Mo substituting for W (next to 8 W) in TaW3 (P4/mmm) (1 in 24) was studied in HSEsol, where its density of states within about 0.4 eV of the Fermi energy equals 0.331 states/eV per atom.

Within r2SCAN+D3(BJ)-ATM, neutral Vac_Mg (site 3 of 3) in Mg5In4Ga (P4/mmm) (40-atom cell) is found to have a density of states within about 0.4 eV of the Fermi energy of 0.361 states/eV per atom.

Within r2SCAN+SOC, a neutral Sb vacancy (next to 2 Pd) in Ca2Pd3Sb4 (I4/mmm) (36-atom cell) is found to have a density of states within about 0.4 eV of the Fermi energy of 0.399 states/eV per atom.

Nb4N5 (I4/m) was studied in optB86b-vdW, where its density of states within about 0.4 eV of the Fermi energy equals 0.249 states/eV per atom.

Within r2SCAN meta-GGA, neutral Vac_Pd (12-fold site) in Pd5SnSe (P4/mmm) (28-atom cell) is found to have a density of states within about 0.4 eV of the Fermi energy of 0.560 states/eV per atom.

Within r2SCAN+rVV10, MnV2Co6Ge3 (Immm) is found to have a density of states within about 0.4 eV of the Fermi energy of 0.357 states/eV per atom, a spin polarisation in the vicinity of the Fermi level of 95.45 % and a largest local spin magnetic moment μ_spin of 3.604 μ_B.

Within vdW-DF, neutral Va_O (site 2 of 3) in VIrO5 (C2/c) (28-atom cell) is found to have a density of states within about 0.4 eV of the Fermi energy of 0.446 states/eV per atom.

Within HSE06 hybrid DFT, Co3Cu4Al7 (P4/mmm) is found to have a density of states within about 0.4 eV of the Fermi energy of 0.177 states/eV per atom, a spin polarisation in the vicinity of the Fermi level of 2.42 % and a largest local spin magnetic moment μ_spin of 1.151 μ_B.

PdPtGe (P4/nmm) was studied in r2SCAN meta-GGA, where its density of states within about 0.4 eV of the Fermi energy equals 0.182 states/eV per atom.

Neutral Vac_Pt (5-fold site) in La2RuPt3As4 (P-4m2) (30-atom cell) was studied in vdW-DF-cx, where its density of states within about 0.4 eV of the Fermi energy equals 0.584 states/eV per atom.

S substituting for Cl in Rb2NbCl6 (Fm-3m) (1 in 24) was studied in r2SCAN+D3(BJ)-ATM, where its density of states within about 0.4 eV of the Fermi energy equals 0.685 states/eV per atom.

YSc3Cu4 (P4/mmm) was studied in DFT-LDA, where its density of states within about 0.4 eV of the Fermi energy equals 0.852 states/eV per atom.

Within DFT (PBEsol), neutral Vac_Cu (site 2 of 3) in ZrCu7Al5 (Cm) (26-atom cell) is found to have a density of states within about 0.4 eV of the Fermi energy of 0.346 states/eV per atom.

Within r2SCAN meta-GGA, Ti3Rh4Ni (P4/mmm) (remark: doubtful: the average over energy may be far from the value at the Fermi level itself, and can even change the other way) is found to have a density of states within about 0.4 eV of the Fermi energy of 0.833 states/eV per atom.

Pt2NiAl3 (R3m) was studied in DFT (PBEsol), where its density of states within about 0.4 eV of the Fermi energy equals 0.510 states/eV per atom.

Ti5Al2C2N (R-3m) was studied in vdW-DF-cx, where its density of states within about 0.4 eV of the Fermi energy equals 0.391 states/eV per atom.